First-principles data

intermetallic Ag4Cu, (001)-cut slab, ~11 Å slab cut parallel to {103} of the tetragonal parent structure, with Pd occupying the outermost Ag sites
functional: BEEF-vdW
work function: 4.97 eV